Simulation summary

Formula & Space group & Case & Functional & Remark & Trace of the relaxation volume tensor for q = +2, E$_{F}$ at the VBM [Å³] & Trace of the relaxation volume tensor for q = +2, E$_{F}$ at the CBM [Å³] & Sensitivity of the defect formation energy to biaxial tensile strain in the (001) plane, charge state +2, electron chemical potential at the VBM [meV/%] & Linear coefficient of E$_{f}$(ε) for uniaxial stress in the [100] direction, ε > 0 in tension, charge state +2, ε$_{F}$ at the VBM [meV/%] \\
\hline
beta-Ga$_{2}$O$_{3}$ & No. 12 & niobium incorporated on the gallium sublattice, global-minimum configuration found for each charge state & HSE06 hybrid DFT & not checked against measurements & 5.8 & 20.6 & -78 & 5 \\